{"formula": "cubic Laves phase HfZn2", "xc": "DFT (LDA)", "spin magnetic moment of Hf [μ_B]": 0.10}
{"formula": "C15 HfCo2", "sg": "Fd-3m", "xc": "DFT-PBEsol", "spin magnetic moment of Hf [μ_B]": 0.04, "spin magnetic moment of Co [μ_B]": 0.28}
{"formula": "B2 HfCo", "sg": "Pm-3m", "xc": "DFT-PBEsol", "spin magnetic moment of Hf [μ_B]": 0.03, "spin magnetic moment of Co [μ_B]": 0.61}
{"formula": "MgZn2-type HfMn2", "xc": "HSE06+D3", "spin magnetic moment of Hf [μ_B]": 0.37, "spin magnetic moment of Mn [μ_B]": 4.03}